Calculated properties

Al(CH3CH(CH2)CH3)2I adsorbed on Al/Cu-terminated η2-CuAl(001) (axes b < c < a)
functional: detailed balance with unit sticking on rev-vdW-DF2
remark: this method missed its lab check on binding energies
log10 of the desorption rate constant in s⁻¹ at 200 °C: -1.5
log10 of the desorption rate constant in s⁻¹ at 300 °C: 2.1
log10 of the desorption rate constant in s⁻¹ at 400 °C: 4.5